RhCo (Pm-3m) by PET-OMat-S (machine-learned potential) => relative energy E_rel vs. the CuPt-type polymorph 96.17 meV/atom
MgTi (P4/mmm) by EAM (force field) => relative energy E_rel vs. the CuPt-type polymorph 57.57 meV/atom